amorphous InGaO_x (In/Ga = 2/1), nearest metal to an H on metal at an O vacancy holding one H (charge +1) | r²SCAN ΔSCF (remark: not checked against measurements; a learned potential made the glass; some sites aren't minima in HSE06; some sites include a lasting rearrangement of the glass) | scatter (1σ) of the core-level Ga 2p binding-energy shift (over 14 sites where that is Ga): 0.26 eV